DFT results

compound & space group & system & theory & result \\
\hline
La2YSb2 & P4/mbm & - & HSE06 & density of states within about 0.4 eV of the Fermi energy 0.694 states/eV per atom \\
Au7 La1 Zn5 & C2, monoclinic & Cu_Au (next to 9 Au, 1 La and 4 Zn), 1 out of 14 & r2SCAN & density of states within about 0.4 eV of the Fermi energy 0.340 states/eV per atom \\
Cu3 Mo2 Pt6 W1 & Cmmm, orthorhombic & - & r2SCAN+rVV10 & density of states within about 0.4 eV of the Fermi energy 0.524 states/eV per atom \\
As4 Ni3 Pd1 Sr2 & P-4m2, tetragonal & Sb_As (site 3 of 3), doped with 25% antimony & r2SCAN & density of states within about 0.4 eV of the Fermi energy 0.570 states/eV per atom \\
Ca3Pt2Rh2Ge4 & Immm & neutral Rh-on-Ge antisite (3-fold site), 33-atom cell & r2SCAN & density of states within about 0.4 eV of the Fermi energy 0.398 states/eV per atom \\
Cd1 Mg6 Pt8 Zn1 & Cmmm, orthorhombic & - & PBEsol & density of states within about 0.4 eV of the Fermi energy 0.234 states/eV per atom; energy relative to the composition-weighted average of Mg3Pt4Zn and Mg3Pt4Cd in their I4/mmm forms 4.695 meV/atom \\
Al1 Mo4 Nb8 Ta3 & Pm-3m, cubic & - & r2SCAN & density of states within about 0.4 eV of the Fermi energy 0.874 states/eV per atom \\
Co1 Hf3 Nb2 Sb2 Ti1 & Amm2, orthorhombic & - & r2SCAN & density of states within about 0.4 eV of the Fermi energy 0.604 states/eV per atom; G_VRH 74.68 GPa; E_VRH 191.7 GPa; energy relative to the composition-weighted average of Hf3Ti3CoSb2 and Hf3Nb3CoSb2 in their P-62m forms -2.993 meV/atom; Poisson's ratio νH in the Hill approximation 0.283; polycrystalline P-wave velocity 4.883 km/s \\